First-principles data

ωB97X-D3(BJ) predicts that gaseous BiF2 (name: bismuth difluoride) has a Bi-F distance (center to ligand) of 2.007 Å and a F-Bi-F angle of 96 degrees.

HSE06 on r2SCAN geometries predicts that an In atom (bonded to 5 O; 3.67 Å from the defect) at an O vacancy (charge +2; the missing O was bonded to 1 In, 1 Ga and 1 Zn; nearest metals Ga at 2.3 Å, In at 2.5 Å, Zn at 2.7 Å, Ga at 2.7 Å and Ga at 3.2 Å) in amorphous InGaZnO4 (a-InGaZnO4) (remark: such values missed their lab check, which had only other elements; a learned potential made the glass) has a quadrupole coupling C_Q of ¹¹⁵In of -128 MHz.

r2SCAN ΔSCF on r2SCAN+rVV10 geometries predicts that an O atom (in C2H4O2; bonded to C, and to Si of the surface; accepting an H bond from O) of reacted acetic acid (turned into C3H7O2 (with CH3 from the slab, on Si)) on trimethylsilylated α-cristobalite SiO2(101) (2.4 OSiMe3/nm², 2.4 OH/nm²) (adsorption density 0.61 nm⁻²) (remark: not checked against measurements; one of several forms of this termination; other products may be lower) has a core-level O 1s binding-energy shift (relative to O bonded to C in gaseous AcOH) of -1.31 eV, an initial-state part of the O 1s shift (relative to O bonded to C in gaseous AcOH) of 0.17 eV and a final-state (screening) part of the O 1s shift (relative to O bonded to C in gaseous AcOH) of -1.48 eV.

r2SCAN ΔSCF on r2SCAN+rVV10 geometries gives an F atom (in F5Mo; bonded to Mo, and to Co of the surface; F-Mo 2.04 Å, F-surface Co 2.02 Å; one of 2 alike) of reacted MoF6 (split into F5Mo (on Co) and F (on Co)) on pristine cobalt (0001) substrate (adsorption density 1.19 nm⁻²) (remark: its lab check passed, but had no case like this; other products may be lower) a core-level F 1s binding energy (from the Fermi level, calibrated to one measured line) of 683.45 eV.

rev-vdW-DF2//r2SCAN+rVV10 gives RuCp2 adsorbed on Ge(100)-(2×1), with one H on each dimer atom (non-dissociative adsorption, θ = 0.78 nm⁻²) (remark: not checked against measurements) an adsorption energy (negative if bound) of -0.50 eV.

rev-vdW-DF2//r2SCAN+rVV10 gives tetrakis(dimethylamido)hafnium adsorbed on a full inhibitor layer of trimethoxy(propyl)silane (bound by Si(nPr)(OMe)3 + H* → SiC5H13O2* + CH4O; 2.0 per nm²), less one molecule per cell, on amorphous WO3 with an OH density of 4.1 nm⁻², as a model of native W oxide (1.46 nm² periodic slab model) (remark: not checked against measurements; one patch of a glass that a learned potential made) a molecular adsorption energy (negative if bound) of -1.01 eV.

transition-state theory on RPBE//r2SCAN+rVV10 gives the etch step (*Si)2SiCl2 + HCl(g) → (*Si)SiCl3 + *SiH (HCl breaking the Si-Si back bond; once the site has reacted with 1 HCl) on mono-H-terminated Si(111), one H per top-layer Si (in-plane supercell area: 1.15 nm2) (remark: r2SCAN+rVV10 missed its lab check on barriers) a log10 of the rate of crossing the barrier in s⁻¹ (from the gas at 1 Torr, per free site, 25 °C) of -31.0, a log10 of the rate of crossing the barrier in s⁻¹ (from the gas at 1 Torr, per free site, 250 °C) of -16.5 and a log10 of the rate of crossing the barrier in s⁻¹ (from the gas at 1 Torr, per free site, 600 °C) of -8.6.

optB88-vdW//r2SCAN+rVV10 predicts that the reaction Ru(chd)(CO)3 → C9H7O3Ru* + H* (by C-H scission; Ru(chd)(CO)3 = tricarbonyl(1,3-cyclohexadiene)ruthenium) at a full inhibitor layer of butylphosphonic acid (bound by BuPO3H2 → PC4H10O3* + ½ H2; 5.7 per nm²) on clean (0001) surface of ruthenium (1.57 nm² periodic slab model) (remark: not checked against measurements; a surface atom is drawn up, over an unknown barrier; from a constrained structure, not a true saddle; the reference layer relaxed to a lower form) has a transition-state energy (relative to the separated reactants) of 5.85 eV, an activation barrier (from the adsorbed state) of 6.49 eV and a shift of the transition-state energy by the inhibitor (inhibited less uninhibited surface, each at its best site) of 7.99 eV.

harmonic transition-state theory on rev-vdW-DF2 gives cyclo[CCHCHCH(O)CHCH](ads) + O(ads) → cyclo[CCCHCH(O)CHCH](ads) + OH(ads) on Mo(110) (remark: this method missed its lab check on barriers) a log10 of the forward rate constant in s⁻¹ (200 °C, per site at unit coverages) of -1.0, a log10 of the forward rate constant in s⁻¹ (300 °C, per site at unit coverages) of 1.4, a log10 of the forward rate constant in s⁻¹ (400 °C, per site at unit coverages) of 3.2 and a log10 of the backward rate constant in s⁻¹ (300 °C, per site at unit coverages) of 6.2.

r²SCAN gives polar orthorhombic HfO2 (space group Pca2₁) (film orientation (101), biaxial strain +3%, domain state: single, tensor axes: 1 = long axis, 3 = P direction from the fluorite reference) (remark: not checked against measurements; functionals disagree widely) a piezoelectric constant d33,f of a clamped film (along its normal) of -3.30 pm/V.

r²SCAN predicts that fluorine substituting for oxygen in amorphous indium gallium zinc oxide (In:Ga:Zn = 10:1:1) (O site, pre-defect bonds to In of 2.09/2.15/2.18 Å, EF = EC, vs. ½F2 and ½O2) (remark: a learned potential made the glass; not checked against measurements; one site in one model) has a formation energy (charge +1) of -1.52 eV.

transition-state theory with Eckart tunneling on PBE0-D3(BJ)//ωB97X-D3(BJ) predicts that the gas-phase abstraction Ru(PhEt)(chd) + OH → Ru(cyclo[C(CHCH3)CHCHCHCHCH])(chd) + H2O (PhEt: ethylbenzene, chd: 1,3-cyclohexadiene) (remark: not checked against measurements; in ωB97M-V at 300 °C it's limited by collisions, so only an upper bound; overstated, as the saddle lies below the reactants; a second search found a slower path, over a saddle) has a log10 of the rate constant in cm³ molecule⁻¹ s⁻¹ (100 °C, high-pressure limit) of -9.3, a log10 of the rate constant in cm³ molecule⁻¹ s⁻¹ (200 °C, high-pressure limit) of -9.2, a log10 of the rate constant in cm³ molecule⁻¹ s⁻¹ (300 °C, high-pressure limit) of -9.2 and a log10 of the rate constant in cm³ molecule⁻¹ s⁻¹ (400 °C, high-pressure limit) of -9.2.